Simulation summary

| Crystal | Space group | Case | Functional | Remark | Result | expt. |
|---|---|---|---|---|---|---|
| magnesium zinc sulfide MgZnS$_{2}$ | Pmn2$_{1}$ | (100) surface, 11.7 Å thick layer | HSE03 | - | ionisation energy 6.81 eV | - |
| Ca2Cu3Ge | P63/mmc | - | DFT-PBEsol | - | elastic stiffness constant C$_{33}$ 154.1 GPa; elastic stiffness constant C$_{44}$ 38.08 GPa; Poisson's ratio (Voigt–Reuss–Hill average) 0.261; isotropic aggregate V$_{P}$ 4.927 km/s; v$_{t}$ (polycrystal) 2.804 km/s; Debye temperature Θ$_{D}$ from the average sound velocity 361.1 K | - |
| YScCTe | P63mc | - | AM05 | - | near-Fermi-level density of states (DOS, window half-width ≈ 0.4 eV) 0.228 states/eV per atom | - |
| Zr-Ag-Zn compound ZrAgZn$_{2}$ | Fm-3m | (110) surface, 9.0 Å thick layer | DFT-r2SCAN | - | mean nearest-neighbour distance 2.732 Å; film thickness measured between the outermost atomic centers 7.605 Å; closest atom–atom distance 2.633 Å | - |
| W2TiSi2C5 | R3m | In substituting for Si (site 2 of 2), 1 in 8 | DFT-PBEsol | - | substitution energy E$_{sub}$ 2.32 eV | - |
| Ca-Sn-Bi compound CaSn$_{2}$Bi$_{2}$ | Cmcm | (001) surface, 6.9 Å thick layer | DFT-PBEsol | - | near-Fermi-level density of states (DOS, window half-width ≈ 0.2 eV) 0.639 states/eV per atom | - |
| Ir-Cu-Al compound Ir$_{2}$Cu$_{3}$Al$_{3}$ | P3m1 | - | DFT-r2SCAN | - | volume per atom 14.3 A^3/atom | - |
| lanthanum lutetium scandium oxide La$_{2}$LuScO$_{6}$ | P-6m2 | - | DFT-HSE06 | - | calculated maximum gap around the Fermi energy 4.892 eV; calculated gap between the highest occupied and lowest unoccupied levels 4.892 eV | - |
| Sr2Ca6Ir | Fm-3m | Pt substituting for Ir, 1 in 4 | TM | - | near-Fermi-level density of states (DOS, window half-width ≈ 0.4 eV) 0.931 states/eV per atom | - |
| AgAlO2 | Pna21 | (100) surface, 5.3 Å film | DFT (LDA) | doubtful: it includes the strain energy of another functional's geometry | surface energy per unit area 0.99 J m-2 | - |
| HfAuZn4 | P6/mmm | - | MS0 | - | calculated electronic band gap 0.00 eV | - |
| indium gallium arsenide In$_{3}$GaAs$_{4}$ | P3m1 | (11-20) surface, 6.3 Å thick layer | DFT-HSE06 | - | ionisation energy 5.64 eV | - |
| Re1 S1 Se7 W3 | P1 | vanadium replacing W (next to 2 S and 4 Se), 1 of 6 replaced | r²SCAN+D3(BJ) | - | near-Fermi-level density of states (DOS, window half-width ≈ 0.4 eV) 0.290 states/eV per atom | - |
| Zr-Sc-Ir-Co compound ZrSc$_{2}$Ir$_{6}$Co$_{3}$ | C2/m | - | DFT-r2SCAN | - | net magnetization 0.61 Bohr magnetons per atom | - |
| Ag-Rh-Pt compound AgRh$_{3}$Pt$_{5}$ | Fmm2 | - | LDA (VWN) | doubtful: it includes the strain energy of another functional's geometry | ΔH$_{mix}$ relative to Rh$_{4}$Pt$_{5}$ (I4/mmm) and Ag$_{4}$Pt$_{5}$ (I4/mmm) 57.31 meV per atom | - |
| gadolinium pyrogermanate (Gd$_{2}$Ge$_{2}$O$_{7}$) | C2/m | (110) surface, 16.6 Å thick layer | DFT-HSE06 | - | electron affinity 2.22 eV | - |
| Mo-Rh-Pt compound MoRh$_{4}$Pt$_{4}$ | I4/mmm | (100) surface, 16.3 Å thick layer | MS-B86bl | - | work function Φ 4.98 eV | - |
| BaLa8Ir4 | P-1 | neutral N interstitial, 26-atom cell | DFT-PBEsol | - | near-Fermi-level density of states (DOS, window half-width ≈ 0.4 eV) 0.818 states/eV per atom | - |
| barium copper oxide BaCu$_{3}$O$_{4}$ | Cmmm | Bi replacing Cu ($\mathrm{Bi_{Cu}}$) (site 1 of 2), Bi doping level: 16.7% | DFT-HSE06 | doubtful | net μ$_{spin}$ per cell 2 μB; largest local spin magnetic moment μ$_{spin}$ 0.616 μB | - |
| juangodoyite Na$_{2}$CuC$_{2}$O$_{6}$ | - | - | PBEsol+DMFT | - | largest long-lived d-shell local moment in the paramagnetic state 0.834 μB; max. d-shell μ$_{inst}$ 0.927 μB | - |
| Co1 Fe2 Ga4 Hf2 Ir4 Ni3 | Fmm2 | - | BEEF-vdW | - | near-Fermi-level density of states (DOS, window half-width ≈ 0.4 eV) 0.569 states/eV per atom; DOS spin polarization near E$_{F}$ -37.60 %; largest local spin magnetic moment μ$_{spin}$ 2.564 μB | - |
| tetragonal magnesium cobalt hydride | - | - | DFT-HSE06 | - | calculated maximum gap around the Fermi energy 1.134 eV; calculated gap between the highest occupied and lowest unoccupied levels 1.134 eV | band gap = 2.0 eV (empty Mg p-states to valence band edge, X-ray absorption and emission) |
| Y3Zn2Si4 | C2/m | (110) surface, 11.3 Å film | vdW-DF2 | doubtful: it includes the strain energy of another functional's geometry | surface energy per unit area 0.86 J m-2 | - |
| Hf4IrZn3 | Pmmm | neutral Hf vacancy (next to 6 Hf, 2 Ir and 6 Zn), 32-atom cell | rev-vdW-DF2 | - | near-Fermi-level density of states (DOS, window half-width ≈ 0.4 eV) 0.527 states/eV per atom | - |
| Sc3AsS2 | P-3m1 | P substituting for As, 1 in 4 | SOGGA | - | substitution energy E$_{sub}$ -0.40 eV | - |
| TiCrIr6 | P-6m2, #187 | neutral interstitial carbon atom, 24-atom cell | DFT-PBEsol | - | near-Fermi-level density of states (DOS, window half-width ≈ 0.4 eV) 0.612 states/eV per atom | - |
| Fe-Co-Pd compound Fe$_{3}$Co$_{2}$Pd | P4/mmm | (110) surface, 7.7 Å thick layer | DFT-r2SCAN | - | work function Φ 4.75 eV | - |
| Ni2PtAuBi6 | Pm | - | MACE-MPA-0 (machine-learned potential) | - | Hill shear modulus 17.64 GPa; polycrystalline Young's modulus (Hill) 47.63 GPa; frequency of the highest optical mode at Γ in the computed cell 167.6 1/cm; ΔH$_{mix}$ relative to NiAuBi$_{3}$ (P21/m) and NiPtBi$_{3}$ (P21/m) 4.545 meV per atom; Poisson's ratio (Voigt–Reuss–Hill average) 0.350; isotropic aggregate V$_{P}$ 2.546 km/s | - |
| Rb3LaCl6 | C2/m | (010) surface, 16.0 Å film | DFT-HSE06 | - | calculated minimum direct band gap 6.058 eV | - |
| Sc4Co3Ga | P4/mmm | Zn substituting for Ga, 1 in 4 | PBEsol+DMFT | - | largest long-lived d-shell local moment in the paramagnetic state 0.266 μB; max. d-shell μ$_{inst}$ 1.429 μB | - |
| Sr-Pd-Ga compound SrPd$_{2}$Ga | R-3m | neutral Sr vacancy ($\mathrm{V_{Sr}}$) (16-fold site), 48-atom host supercell, chemical potentials taken from the elemental phases | r²SCAN-L | doubtful: it includes the strain energy of another functional's geometry | defect formation enthalpy ΔH$_{f}$ 1.44 eV | - |
| lithium chromium bromide LiCrBr$_{4}$ | P2/m | - | rVV10 | - | net magnetization 0.50 Bohr magnetons per atom | - |